Formula & System & Functional & Remark & Result \\
\hline
θ-Al$_{2}$O$_{3}$ & missing oxygen atom, on the O site with 3 Al neighbours at a mean 1.79 Å, net spin 1 μB at charge +1 and 0 μB at charge 0, in a metastable form at charge +1 & r2SCAN + one-dimensional multiphonon theory with HSE06 coupling & one charge is never the lowest (negative U); from an extrapolated curve; such values missed their lab check badly, and real capture can be far faster & direct multiphonon capture cross-section at 300 K (hole capture at charge 0) 1.8e-15 cm² \\
the reaction Al(N(CH3)2)2(Cp)* → Al(N(CH3)2)(Cp)* + N(CH3)2* on Al-terminated RuAl(100) & - & harmonic transition-state theory on optB88-vdW//rev-vdW-DF2 & the same calculation in rev-vdW-DF2 missed its lab check on barriers; an adsorbate's ring lies on the surface, and has nearly left its metal & log10 of the forward rate constant in s⁻¹ (200 °C) 5.2; log10 of the forward rate constant in s⁻¹ (300 °C) 6.6; log10 of the forward rate constant in s⁻¹ (400 °C) 7.7 \\
hydroxylated monoclinic HfO2(-111), with 2.3 terminal OH and 2.3 bridging OH per nm² & surface Hf atom (bonded to 6 O, and to O of the adsorbate; 1.8 Å below the adsorbate-free surface's top heavy atom) beside the adsorbed product of the step O-Ta(NtBu)(NEt2)2* + H2O → O-Ta(NtBu)(NEt2)(OH)* + HNEt2 (earlier: Ta(NtBu)(NEt2)3 binds at O-H and loses NEt2 as HNEt2), coverage 0.76 per nm² & r2SCAN ΔSCF on r2SCAN+rVV10 geometries & its lab check passed, but had no case like this; the product may have lower forms; less sure for a transition metal in a compound & core-level Hf 4f7/2 binding-energy shift (relative to the substrate's own line) 0.09 eV; initial-state part of the Hf 4f7/2 shift (relative to the substrate's own line) 0.03 eV; final-state (screening) part of the Hf 4f7/2 shift (relative to the substrate's own line) 0.06 eV \\
one Zr atom on suspended single-layer 1H-MoSe$_{2}$ containing one Mo vacancy & - & r2SCAN+rVV10 & this method missed its lab check & binding energy (at its deepest site, against the free atom, positive if bound) 12.83 eV; energy relative to the free atom (at the transition state for passing through) -6.38 eV; energy relative to bulk Zr (at its deepest site) -6.87 eV; energy relative to bulk Zr (at the transition state for passing through) -0.43 eV; energy relative to an adatom on the pristine sheet (at its deepest site) -10.45 eV; energy relative to an adatom on the pristine sheet (at the transition state for passing through) -4.01 eV \\
amorphous In-Ga-O with In:Ga = 3:1 & O atom (bonded to 4 In at 2.09 to 2.31 Å), defect-free, quenched sample 8 & r2SCAN & such values missed their lab check; a learned potential made the glass & quadrupole coupling C_Q of ¹⁷O 1.44 MHz; field-gradient asymmetry η 0.58 \\
GaN(0001) with F:Ga(top) = 3:4 & etch step *GaF + *N + HF(g) + H2O(g) → *GaF-F + *N-H + H2O(g), where F is shared with Ga (HF splitting its H-F bond over GaF and N, with H2O as the proton's relay), at a site where one N atom starts bonded to Ga at 1.95, Ga at 1.97, Ga at 1.98, Ga at 1.99 Å, 1.05 nm² cell & RPBE//r2SCAN+rVV10 & not checked against measurements; other bonds change too; the polar slab has an unscreened field & co-adsorption energy of both molecules before reaction (negative if bound) -1.81 eV \\
SiHCl$_{3}$ on Ge(100)-(2×1) where every dimer carries one OH on one atom and one H on the other, the OH always on the same side of the row & coverage 0.78 per nm², intact & rev-vdW-DF2//r2SCAN+rVV10 & not checked against measurements; at best metastable, as a reacted form is lower in r2SCAN+rVV10 & adsorption energy (negative if bound) -0.45 eV \\
yttrium-doped wurtzite AlN (33.3% of cation sites) & (0001) film at -3% biaxial strain, one quasi-random Al32Y16N48 cell, lowest unconstrained path found for polarization reversal in 48 formula units & HSE06 on r2SCAN+rVV10 geometries & - & calculated band gap (at the transition state) 3.8 eV \\